Simulation summary

[r2SCAN + SOC] La2Sn5 (Cmmm), r2SCAN structure, axes a < c < b: mean Fermi velocity vF = 5.61 ×10⁵ m/s
[LAK on r2SCAN geometries] amorphous InGaZnO4 with a low mass density of 5.24 g cm⁻³, In atom (neighbours O at 2.04, 2.11, 2.16 and 2.51 Å; nearest metal Zn at 3.05 Å; 1.94 Å from the defect) with the most spin in its sphere at an O vacancy holding one H (charge 0; as H on metal; the missing O was bonded to 2 In and 1 Zn; nearest metals In at 1.8 Å, In at 1.9 Å, Zn at 2.2 Å, Zn at 2.5 Å and In at 3.5 Å) (remark: a learned potential made the glass; this form is never the stable one in HSE06): s-orbital spin population in the atom's PAW sphere = 0.090 electrons, p-projected spin density integrated over the atomic PAW sphere = 0.070 electrons, on-site d spin population (PAW sphere) = 0.008 electrons
[HSE06] rutile titanium dioxide, Al_Ti center, charge +1, spin 1, about Cs symmetry, nucleus: O with 2 Ti at 1.87 to 2.06 Å and 1 Al at 1.92 Å, 2.66 Å from the atom with the most spin: Fermi contact hyperfine coupling a_iso of ¹⁷O = -6.62 MHz, A_dip(¹⁷O) (A∥ = A_iso + 2A_dip) = 2.66 MHz, ¹⁷O quadrupole coupling constant = -2.10 MHz, asymmetry of the EFG tensor = 0.69, spin density integrated over the atom's Voronoi cell = 0.057 electrons, s-orbital spin population in the atom's PAW sphere = 0.002 electrons
[r2SCAN] Zn,O-codoped wurtzite AlN with 2.08% of the cation sites occupied by Zn and 2.08% of the anion sites by O, 0 GPa, Al47ZnN47O quasirandom supercell, single configuration (remark: the same calculation in r2SCAN+rVV10 missed its lab check): square of the thickness-mode electromechanical coupling factor kt = 6.4 %
[ωB97M-V//ωB97X-D3(BJ)] gaseous TeEtCl, name: chloro(ethyl)tellurium: energy change on structural relaxation of the cation after vertical ionization = -0.06 eV, negative-ion energy change on relaxing from the neutral's geometry = -1.11 eV
[r2SCAN on HSE06 geometries] sinoite (disilicon dinitride oxide), V_O–C_N pair, charge 0, spin 1/2, about C1 symmetry, nucleus: Si with 1 O at 1.63 Å, 2 N at 1.72 to 1.73 Å and 1 C at 1.81 Å, 1.81 Å from the atom with the most spin: spin density integrated over the atom's Voronoi cell = 0.014 electrons
[r2SCAN] amorphous 1:1:4 indium-gallium-zinc oxide, Zn atom (neighbours O at 1.91, 2.05, 2.05 and 2.07 Å; nearest metal Ga at 2.68 Å; 2.16 Å from the defect) at an O vacancy (charge +2; the missing O was bonded to 4 Zn; nearest metals Zn at 2.0 Å, Zn at 2.1 Å, Zn at 2.2 Å, Zn at 2.8 Å and Zn at 3.3 Å) (remark: such values missed their lab check; a learned potential made the glass): zinc-67 quadrupolar coupling C_Q = 19.0 MHz, asymmetry ηQ of the quadrupole coupling tensor = 0.85
[RPBE//rev-vdW-DF2] surface reaction CH3N(CH3)CH2C(CH3)O* → CH3N(CH3)CHC(CH3)O* + H* on the Ni-terminated δ-Ni2Si(100) surface (axes b < a < c) (remark: not checked against measurements): ΔE_rxn (species adsorbed separately) = 0.18 eV
[PBE0-D3(BJ)/SMD//B3LYP-D4] cleavage of the Si–Br bond by water, assisted by HF, in the SiH(SiH3)2–Br cluster model of halogen-etched silicon in aqueous solution, plus 3 explicit H2O, etchant conc. 1 M, proceeding associatively (remark: this method missed its lab check): ΔGRC relative to isolated reactants (T = 25 °C) = 31.8 kJ mol⁻¹, ΔGIM relative to the sum of the isolated reactants (adduct intermediate, T = 25 °C) = 24.2 kJ mol⁻¹, Gibbs free energy of TS2 (Si–Br bond cleavage with 2 H transfers) relative to the separated reactants at 25 °C = 23.4 kJ mol⁻¹, G_rel of the product complex (25 °C, reference: infinitely separated reactants) = 4.2 kJ mol⁻¹
[LC-ωPBE-D3(BJ)/SMD//B3LYP-D4] reaction SiH2(SiH3)-SiH3 + OH⁻ (Si-Si cleavage, aqueous, Si cluster model), plus 3 explicit H2O, etchant conc. 1 M, proceeding associatively (remark: this method missed its lab check): overall free-energy barrier ΔG‡ (25 °C, largest climb from the reactants or any earlier minimum) = 72.1 kJ mol⁻¹, log10 of the pseudo-first-order Eyring rate constant per bond in s⁻¹ at 25 °C and 1 mol/L etchant = 0.2
[r2SCAN+rVV10] HfO2 in the tetragonal P42/nmc structure with Ca replacing 3.12% of the cations, charge-balanced by vacancies on 1.56% of the O sites, 0 GPa, Hf31CaO63 quasirandom supercell, single configuration: effective coordination number around Ca = 6.6, mean interatomic distance from Ca to its bonded neighbors = 2.326 Å, effective coordination number around Hf = 6.6, mean interatomic distance from Hf to its bonded neighbors = 2.134 Å, effective coordination number around O = 3.3, mean interatomic distance from O to its bonded neighbors = 2.137 Å
[ωB97M(2)//PBE0-D3(BJ)] gas-phase reaction PH2(tBu) + NH3 → PH(tBu)(NH2) + H2 (remark: not checked against measurements): ΔrH(298 K) = 20.7 kJ mol⁻¹